With r²SCAN, we obtain for orthorhombic MgTaO3 (Pbcn) (treated as non-magnetic) an average volume per atom of 11 Å³/atom.
With r²SCAN, we obtain for tetragonal GaTi3N4 (I4/mmm) an average volume per atom of 10 Å³/atom.
Calculations on Cd2AsSe4F (P21/m) with r2SCAN+rVV10 yield a net magnetization of 0.0 Bohr magnetons per atom.
With r²SCAN, we obtain for monoclinic Nb12O29 (C2/m) (remark: the magnetic order is undecided) a net magnetization of 0.0 Bohr magnetons per atom.
With r2SCAN+DMFT at 600 K with a fixed double counting, we obtain for orthorhombic V3GaC (Cmcm) a spectral weight on magnetic ions normalised to the total at the poorer edge of the DMFT energy gap, assigned 0 if there is no gap or a broad band sets it of 0.00 %.
With r2SCAN+rVV10, we obtain for monoclinic Ga(HF2)F2 (P21/c) a crystallographic density Dx of 3.70 g/cm^3, a decomposition energy ΔEd (compound minus competing phases) of 22 meV per atom and a cohesive energy Ec of 3.99 eV per atom.
With r2SCAN+U, we obtain for NiAs-type MgO a net magnetization of 0.0 Bohr magnetons per atom.
With r2SCAN+rVV10, we obtain for triclinic In2WO7 (P-1) an average volume per atom of 13 Å³/atom.